Calculated properties

| Formula | Symmetry | Functional | Remark | Result |
|---|---|---|---|---|
| cubic WBe22 | Fd-3m | r²SCAN | - | PDOS(E_F) of tungsten 5d orbitals per eV per atom of W 0.54 |
| WNi6Pt5 | Immm | r²SCAN | - | electronic DOS at the Fermi energy 0.88 per eV per atom |
| Ti2VCu | P4/mmm | r²SCAN | metallic, and in good metals electrons carry most of the heat | B/G ratio 2.67; longitudinal wave speed c_L 5.74 km s⁻¹; transverse speed of sound 2.87 km s⁻¹; average elastic wave velocity v_m 3.22 km s⁻¹; θ_Debye 388 K; minimum lattice thermal conductivity κ_min 1.0 W/m·K |
| monoclinic Sr3Au2Zn4 | C2/m | r²SCAN | - | gold 5d occupation number per atom 9.8; mean energy of the filled gold 5d states measured from the Fermi level -4.74 eV; zinc 3d occupation number per atom 10; mean energy of the filled zinc 3d states measured from the Fermi level -7.48 eV |